Calculated properties

Crystal  Space group  Method  Remark  Enthalpy of formation [eV per atom]
TaNb2VO10  Pm, no. 6  WC  doubtful: it includes the strain energy of another functional's geometry  -2.57
IrPdSi2  Pmn21, no. 31  LDA  -  -0.72
Cd2TiGeO6  R3, no. 146  MACE-MPA-0 (machine-learned potential)  -  -1.98
B4Al2P5As  Pmm2, no. 25  PET-MAD-S 1.6 (machine-learned potential)  -  -0.31